First-principles data

rev-vdW-DF2 run on adsorbed CH3NCH2 on Si-terminated tetragonal MoSi2(112) (remark: this method missed its lab check on binding energies) finished: free energy of adsorption with harmonic vibrational contributions at 200 °C and 10 Pa = -0.27 eV, free energy of adsorption with harmonic vibrational contributions at 300 °C and 10 Pa = 0.01 eV, free energy of adsorption with harmonic vibrational contributions at 400 °C and 10 Pa = 0.28 eV
r²SCAN+rVV10//rev-vdW-DF2 run on CH3 on Co/Si-terminated CoSi(100) (remark: the same calculation in rev-vdW-DF2 missed its lab check on binding energies; the slab's lower magnetic state isn't used) finished: free energy of adsorption with harmonic vibrational contributions at 200 °C and 10 Pa = -1.00 eV, free energy of adsorption with harmonic vibrational contributions at 300 °C and 10 Pa = -0.75 eV, free energy of adsorption with harmonic vibrational contributions at 400 °C and 10 Pa = -0.51 eV